Crystal & Space group & Theory & Shear modulus [GPa] & Young's modulus [GPa] & Poisson ratio & Density [g/cm³] & Hydrostatic bulk modulus [GPa] & Universal anisotropy index & lab value \\
\hline
Ti2FeAs & P21/m & r²SCAN & 46.0 & 123 & 0.34 & 6.19 & 128 & 14 & - \\
K2 Se3 Sn1 & P$\bar{1}$, No. 2 & r²SCAN+rVV10 & 8.1 & 21.0 & 0.30 & 3.69 & 16.6 & 1.6 & density 3.53 g/cm³ (triclinic, single crystal, calculated from X-ray cell) \\
Cu8 Ni4 Sr1 & I4/mmm, No. 139 & r²SCAN & 51.9 & 137 & 0.32 & 8.23 & 128 & 0.77 & - \\
Ge2 Ir2 Y1 & P4/nmm, No. 129 & r²SCAN & 52.8 & 144 & 0.36 & 11.6 & 176 & 0.03 & - \\